Calculated properties

At the r2SCAN+rVV10 level, ordered Ba0.25Sr0.75S (No. 65) shows a VB1–VB2 splitting of 0.00 eV.

According to r2SCAN+rVV10, In(IO3)2(OH)·H2O (No. 2) has a VB1–VB2 splitting of 0.00 eV.

At the r2SCAN+rVV10 level, Rb2PdSb2 (No. 63) shows a VB1–VB2 splitting of 0.00 eV.

According to r2SCAN+U, Ca2W3O8 (No. 8) has a VB1–VB2 splitting of 0.44 eV.

At the r2SCAN+rVV10 level, C6H5N5 (No. 2) shows a VB1–VB2 splitting of 0.00 eV.

According to r2SCAN+rVV10, C4H7I2NS2 (No. 9) has a VB1–VB2 splitting of 0.00 eV.

At the r2SCAN+rVV10 level, K2LiP (No. 63) shows a VB1–VB2 splitting of 0.00 eV.

According to r²SCAN, KScS2 (No. 194) has a VB1–VB2 splitting of 0.00 eV.

According to r²SCAN, CdBO2(OH) (No. 14) has a VB1–VB2 splitting of 0.06 eV.

At the r2SCAN+rVV10 level, SrAgBiTe3 (No. 11) shows a VB1–VB2 splitting of 0.27 eV.

At the r2SCAN+rVV10 level, Cs3LiMg2Br8 (P-3m1) shows a VB1–VB2 splitting of 0.01 eV.

At the r2SCAN+rVV10 level, ordered Rb0.5K1.5AuSb (No. 6) shows a VB1–VB2 splitting of 0.51 eV.